DFT results

formula, symmetry, case, functional, remark, result
a Si dangling bond (backed by three Si) near the interface of Al2O3 on Si(001), -, "0.9 Å into the Si from interface 1, the upper (001) face of Si against Al2O3, total charge 0, reaction: Si-H + H′2 → Si-H′ + HH′", HSE, one path at one site in one model; this method missed its lab check, "IS energy vs. isolated neutral passivated site + H2(g) 0.38 eV; energy of the reaction end point, taking the isolated charge-neutral passivated site plus H2(g) as zero 0.38 eV"
"single Mo adatom on Pt(1 ML, pseudomorphic)/W(110)", -, -, transition-state theory on r²SCAN+rVV10, "not checked against measurements; a lower route may have been missed; functionals disagree on its spin; the added element's arrangement is assumed; the prefactor is assumed, and may be tenfold off", adatom-surface atom exchange rate per path at 25 °C 0.00098 s⁻¹; adatom-surface atom exchange rate per path at 100 °C 1.4 s⁻¹; adatom-surface atom exchange rate per path at 250 °C 5600 s⁻¹; adatom-surface atom exchange rate per path at 400 °C 550000 s⁻¹
Rh, Fm-3m, "freestanding 0.76 nm thick membrane with (100) surface orientation, made, 4 atomic layers, with 6.9 O atoms/nm² adsorbed in an ordered layer on the top face", r²SCAN, this method missed its lab check on elements' work functions, WF (avg. of top and bottom faces) 5.33 eV
gaseous Mg(OMe)⁻, -, anion of: methoxomagnesium, ωB97M-V//ωB97X-D3(BJ), -, multiplicity of the electronic ground state 1